Computed values

According to r²SCAN+rVV10, a surface Mg atom (bonded to 5 O, and to F of the adsorbate; level with the adsorbate-free surface's top heavy atom) beside intact adsorbed XeF2 on bare MgO(100) surface (adsorbed at an areal density of 0.71/nm²) (remark: at best metastable, as a reacted form is lower) has a min. Mg-O bond distance of 2.10 Å, a length of the longest magnesium–oxygen bond of 2.15 Å and a bond length between surface Mg and adsorbate F of 2.13 Å.